Computed values

Calculations on PbZrV2O8 [P-3m1, trigonal] with r²SCAN yield a m* of holes parallel to the (001) plane of 2.1 m_e and a hole eff. mass (c direction) of 1.6 m_e.

Calculations on Ca6Fe2Sn7 [C2/m, monoclinic] with r²SCAN yield an avg. Bader charge (Ca) of 1.37 e, an avg. Bader charge (Fe) of -0.11 e and an avg. Bader charge (Sn) of -1.14 e.

With r²SCAN, we obtain for BaFeCoAs2 [I-4m2, tetragonal] a 5p orbital population per Ba atom (occupied states) of 6.0, an occupied Ba 5p band center relative to the Fermi level of -14.18 eV, a 3d orbital population per Fe atom (occupied states) of 6.7, an occupied Fe 3d band center relative to the Fermi level of -3.21 eV, a 3d orbital population per Co atom (occupied states) of 7.8 and an occupied Co 3d band center relative to the Fermi level of -2.41 eV.

With r²SCAN, we obtain for Ni14ZnGa [Amm2] a nearest-neighbour bond length d(Ni–Ga) of 2.46 angstrom, a NN Ni–Ni separation of 2.46 angstrom and a nearest-neighbour bond length d(Ni–Zn) of 2.47 angstrom.

With r2SCAN+U, we obtain for Sr2MnMoO6 [I4/m, tetragonal] a nearest-neighbour bond length d(Mo–O) of 1.92 angstrom, a nearest-neighbour bond length d(Mn–O) of 2.13 angstrom and a nearest-neighbour bond length d(Sr–O) of 2.58 angstrom.

With r²SCAN, we obtain for CuU3O10 [P-1, triclinic] a magnitude of the spin contribution to the copper magnetic moment in the presence of SOC of 0.67 μB.

With r2SCAN+rVV10, we obtain for CsNiS [C2/m, monoclinic] a mean Bader atomic volume of cesium of 35.5 Å^3, a mean Bader atomic volume of nickel of 14.9 Å^3 and a mean Bader atomic volume of sulfur of 27.6 Å^3.

Calculations on Cs2BiTe3 [Cmcm, orthorhombic] with r2SCAN+rVV10 yield a real dielectric function ε1(633 nm) of 4.8 and an absorptive part ε2 of the complex permittivity for 633 nm light of 3.2.

With r²SCAN, we obtain for Ta14NbMo [Cmmm, orthorhombic] an electronic density of states N(EF) with SO coupling of 1.16 per eV per atom.

With r²SCAN, we obtain for CaIrPtGe2 [I-4m2] a g(EF) of 0.34 per eV per atom.

With r²SCAN, we obtain for CaPd3As2 [C2/m] a mean Bader atomic volume of calcium of 13.6 Å^3, a mean Bader atomic volume of palladium of 18.5 Å^3 and a mean Bader atomic volume of arsenic of 19.5 Å^3.

Calculations on RbNa2SbCl6 [R3] with r2SCAN+rVV10 yield an energy separation between the two highest valence bands of 1.02 eV.

With r²SCAN, we obtain for Ba2NiCuP2 [P-6m2, hexagonal] a Vzz(Ba) of -13.6 ×10²¹ V/m², a barium electric field gradient (EFG) asymmetry parameter of 0.00, an abs(CQ) for Ba of 77.4 MHz, a highest-frequency Ba NQR line of 38.7 MHz, a Vzz(Ni) of 1.72 ×10²¹ V/m² and a nickel electric field gradient (EFG) asymmetry parameter of 0.00.

Calculations on Sc2SbS [R-3m, rhombohedral] with r²SCAN yield a bulk elastic modulus of 84 GPa.

With r²SCAN, we obtain for RaGdCuS3 [Cmcm] a nearest-neighbour bond length d(Cu–S) of 2.33 angstrom, a nearest-neighbour bond length d(Gd–S) of 2.73 angstrom and a nearest-neighbour bond length d(Ra–S) of 3.23 angstrom.

With r²SCAN, we obtain for Sc4Co [I41/amd] a formation energy per atom of -0.06 eV/atom.

With r²SCAN, we obtain for ScZr2Mn [I4/mmm] a ρλ along the worst axis of 28.9 ×10⁻¹⁶ Ω m².

With r2SCAN+rVV10, we obtain for InSb2Se [Pm, monoclinic] an elastic stiffness C44 of 26.9 GPa, an elastic stiffness C55 of 14.4 GPa, an elastic stiffness C66 of 13.5 GPa, an elastic stiffness C15 of 9.3 GPa, an elastic stiffness C25 of -2.0 GPa and an elastic stiffness C35 of 3.2 GPa.

With r²SCAN, we obtain for ZrTi2Co [Pnma, orthorhombic] an avg. Bader charge (Zr) of 0.93 e, an avg. Bader charge (Ti) of 0.71 e and an avg. Bader charge (Co) of -2.35 e.

Calculations on Sr2PtCuGa4 [Amm2] with r²SCAN yield a ρλ along the worst axis of 20.7 ×10⁻¹⁶ Ω m².

Calculations on Ba2Au5Zn5 [Amm2] with r²SCAN yield a reflectivity at 450 nm of 53 %, a reflectivity at 550 nm of 60 %, a reflectivity at 633 nm of 63 % and a reflectivity at 650 nm of 64 %.

Calculations on Na3Hg2 [P42/mnm, tetragonal] with r²SCAN yield an interband imaginary permittivity ε″ at 0.5 eV of 93, an interband imaginary permittivity ε″ at 0.75 eV of 42, an interband imaginary permittivity ε″ at 1 eV of 20, an interband imaginary permittivity ε″ at 1.25 eV of 12, an interband imaginary permittivity ε″ at 1.5 eV of 6.6 and an interband imaginary permittivity ε″ at 2 eV of 3.2.

With r2SCAN+rVV10, we obtain for PtVS4 [P1, triclinic] an elastic stiffness C45 of -1.9 GPa, an elastic stiffness C46 of 1.2 GPa and an elastic stiffness C56 of 0.5 GPa.

With r²SCAN, we obtain for YMgPtAg [F-43m] a real dielectric function ε1(633 nm) of -7.9 and an absorptive part ε2 of the complex permittivity for 633 nm light of 6.3.